DFT results

We ran GGA-PBEsol on hexagonal PbSi$_{4}$O$_{9}$ [P$\bar{6}$c2] and found that its low-frequency dielectric constant is 21.
We ran HSE on cubic TiCuFeAl [F$\bar{4}$3m] and found that its computed E$_{gap}$ is 0.0 eV.